Calculated properties

crystal  space group  case  theory  remark  result
GaCd2CuTe4  I-42m, #121  -  r²SCAN  -  atomic volume 31.2 Å^3/atom
wurtzite-derived beryllium silicon nitride  -  (001) plane strained biaxially by -1.5%  GGA-PBEsol  -  effective mass of electrons 0.47 mₑ
Ca4As2ClI  R3m  R3m order with 10% unlike pairs  MACE-MPA-0 (machine-learned potential)  -  formation energy -1.33 eV per atom
Sc4PtNi2In  R-3m  -  MACE-MPA-0 (machine-learned potential)  -  elastic stiffness constant C44 22.46 GPa; ν (Hill average) 0.348; speed of sound (longitudinal, polycrystalline) 4.390 km/s; S-wave velocity of the polycrystalline material 2.120 km/s; θD^el 270.1 K
NbKN2  Fd-3m, #227  -  HSE  -  atomic volume 21.3 Å^3/atom
NbLi3S3Se  R3m, #160  -  GGA-PBEsol  doubtful  hole eff. mass (directional harmonic avg.) 2.024 mₑ
PbGe2Si5  Pmm2, #25  -  PET-OMAD-S (machine-learned potential)  -  lowest zone-center optical phonon frequency (negative if imaginary) 46.68 cm⁻¹
rubidium tetrachloromanganate(II)  I4/mmm, #139  -  LDA  -  formation energy -1.69 eV per atom
Al4Nb2Lu  I4/mmm, #139  -  HISS  -  calculated VBM–CBM gap 0.00 eV
Ni4Zr3Ge4  Immm, #71  (001) plane strained biaxially by +1.2%  SevenNet-l3i5 (machine-learned potential)  -  atomic volume 15.5 Å^3/atom
Zr2HfSe6  P-31c, #163  (0001) plane strained biaxially by -1%  HSE06+D3(BJ)  -  calculated VBM–CBM gap 0.90 eV
Cu3TiHf  P4mm, #99  -  GGA-PBEsol  -  calculated VBM–CBM gap 0.00 eV
CuYS2  P3m1, #156  -  GGA-PBEsol  -  effective mass of electrons 0.66 mₑ
Al2Co3Zr  P4/mmm, #123  -  LDA  -  average DOS within approximately ±0.2 eV of the Fermi level 0.590 states/eV per atom
Al2InTlPo4  P4/nbm, #125  -  r²SCAN  -  formation energy -0.32 eV per atom
RhBa4P  C2/m, #12  (001) plane strained biaxially by +1.6%  GGA-PBEsol  -  atomic volume 46.2 Å^3/atom
Pd2Hf5  I4/mmm, #139  -  mBEEF  -  calculated VBM–CBM gap 0.00 eV
SnAu5As2  Immm, #71  -  r²SCAN  -  formation energy 0.13 eV per atom
zinc hexafluorostannate  R-3, #148  -  GGA-PBEsol  -  bulk modulus 23 GPa
In4Ni2LuY  Amm2, #38  -  MACE-MPA-0 (machine-learned potential)  -  atomic volume 20.5 Å^3/atom
C2H6Zn  P21/c, #14  at 3 gigapascals  B3LYP  -  calculated minimum direct band gap 5.946 eV
HfLiNaF6  P312, #149  -  LDA  doubtful  hole eff. mass (directional harmonic avg.) 2.101 mₑ
CuBaSO  Pmmm, #47  -1.5% uniaxial deformation along [001]  r²SCAN  -  longest S bond length in the first coordination shell 2.193 angstrom
InVHf2  P4/mmm, #123  -  RPA@r2SCAN  -  formation energy -0.09 eV per atom